Calculated properties

Within DFT (r2SCAN), C incorporated on the Zn sublattice (C_Zn) in Zn4SeS3 (P-43m) (an ordered alloy) is found to have a μ_C in the PAW sphere at defect charge state q = -1 of 0.14 Bohr magnetons.